compound & symmetry & case & method & remark & result \\
\hline
L12 MnNi3 & Pm-3m & Mo-on-Ni substitution, 4.17% Mo & DFT-r2SCAN & doubtful: the average over energy may be far from the value at the Fermi level itself, and can even change the other way & density of states within about 0.4 eV of the Fermi level 0.647 states/eV per atom; spin polarisation near the Fermi level -28.94 % \\
Al2 Ge1 La8 & C2/m & - & DFT-PBEsol & - & formation energy -0.3 eV per atom \\
In1 La2 Pd4 Si3 & P-4m2 & neutral interstitial H, 30-atom cell & DFT-PBEsol & - & density of states within about 0.4 eV of the Fermi level 0.542 states/eV per atom \\
ordered NiSe0.5S1.5 & - & free-standing 2D crystal & DFT-HSE06 & - & calculated widest gap near the Fermi level 0.863 eV; calculated gap between filled and empty levels 0.863 eV \\